HSE06 on r2SCAN geometries predicts that a Zn atom (bonded to 4 O at 1.92 to 2.09 Å) in amorphous InGaZnO4 of low density (5.24 g/cm³) (defect-free, quenched sample 1) (remark: such values missed their lab check; a learned potential made the glass) has a QCC C_Q for Zn-67 of 31.1 MHz.